Compound & Symmetry & System & experiment & Theory & Result \\
\hline
AlN$_{5}$Sc$_{4}$ & C2/m & (100) surface, 18.2 Å thick layer & - & DFT-PBE & work function φ 3.2 eV \\
MoNa$_{4}$O$_{8}$W & F-43m & - & - & DFT-r2SCAN & average volume per atom 13 A^3/atom \\
α-zirconium & P6$_{3}$/mmc & (0001) surface, 10.2 Å thick layer & Zr (P63/mmc): work function 4.05 eV (thermionic) & DFT (LDA) & work function φ 4.6 eV \\
CoFe$_{2}$Mn$_{2}$ & Cm & - & - & DFT-PBEsol & minimum atomic pair distance r$_{min}$ 2.412 Å \\
scandium orthotantalate (ScTaO$_{4}$) & C2/c & neutral point defect V$_{Sc}$, 24-atom supercell & - & r2SCAN+rVV10 & total magnetization of the cell 3 μ_B; largest atomic spin magnetic moment 0.587 μ_B \\
rhombohedral Bi2Se3 & R-3m & sheet, 3 layers & - & PBE0@PBE & ionization potential (IP) 6.0 eV \\
SrN2 & I4/mmm & neutral Sr vacancy, 24-atom cell, N-rich & - & PET-MAD-S 1.6 (machine-learned potential) & energy of formation 0.7 eV \\
NbS$_{3}$SeW & P1 & point defect Br$_{Se}$ (next to 2 Nb and 1 W), on 1 of 4 sublattice sites & - & r2SCAN+D3(BJ) & substitution energy -0.5 eV \\